Computed values

Calculations on a Ge-site vacancy (V(Ge)) in RbGe3As3 in Pnma, orthorhombic (4c site at fractional coordinates (0.41, 0.25, 0.74), growth optimized for forming this defect) with r2SCAN+rVV10 with HSE06 band edges (remark: further charges may be stable) yield an E_form (EF at midgap) of 1.65 eV.